Simulation summary

compound & case & theory & remark & result \\
\hline
Si(100)-(2×1), with one H on each dimer atom & etch step (*Si)2SiBr2 + HBr(g) → (*Si)SiBr3 + *SiH (HBr breaking the Si-Si back bond; once the site has reacted with 1 HBr), 1.18 nm² cell & rev-vdW-DF2//r²SCAN+rVV10 & not checked against measurements & adsorption energy before reaction (negative if bound) -0.20 eV; reaction energy (from the separated reactants to the product) -0.54 eV \\
amorphous SiO2 with a surface OH density of 4.1 nm⁻² & etch step (*O)3SiCl + HCl(g) → (*O)2SiCl2 + *OH (HCl breaking the Si-O back bond), scission of the 1.64 Å bond at the Si with starting bonds Si-O 1.61, 1.62, 1.64 Å and Si-Cl 2.04 Å, in-plane cell area 1.45 nm² & rev-vdW-DF2//r²SCAN+rVV10 & not checked against measurements; one patch of a glass that a learned potential made; one site of one small amorphous model; the reference surface relaxed to a lower form; the surface is metastable, as it has a lower form & adsorption energy before reaction (negative if bound) -0.43 eV; reaction energy (from the separated reactants to the product) -0.62 eV; reaction energy (from the separated reactants to the product, at the best site found) -1.01 eV \\
Cl-terminated Si(001)-(2×1) & reaction SiH3(g) + Cl* → SiH3Cl(g) (abstraction by a radical) at a surface Ge atom next to Ge, periodic surface cell, 2.36 nm² & rev-vdW-DF2//r²SCAN+rVV10 & not checked against measurements & adsorption energy before reaction (negative if bound) -0.20 eV; reaction energy (from the separated reactants to the separated products) -1.05 eV; reaction energy (from the separated reactants to the adsorbed products, before desorption) -1.32 eV; desorption energy of the gaseous product 0.26 eV \\